{"compound": "rutile GeO2", "space_group": "P42/mnm", "system": "Mn on Ge's site, charge -1, spin 2, about D2h symmetry, nucleus: Ge with 6 O at 1.85 to 1.93 Å, 2.86 Å from the atom with the most spin, mean of 2 alike", "method": "PBEsol on HSE06 geometries", "⁷³Ge quadrupolar coupling constant [MHz]": -19.5, "site spin magnetisation (Voronoi-cell integration) [electrons]": 0.007}